Sn2S3Se, sheet by HSE06 => electron affinity χ 4.96 eV
KNaTaAsO6 (#216) by MACE-MPA-0 (machine-learned potential) => formation enthalpy -2.11 eV atom⁻¹
MgZn2Se3 (#156) by LDA => calculated width of the largest electronic gap close to EF 1.258 eV, calculated electronic gap between occupied and empty levels 1.258 eV
TiSiN2O (010) (#9), d_slab = 11.6 Å by HSE06 => calculated VBM–CBM gap 3.06 eV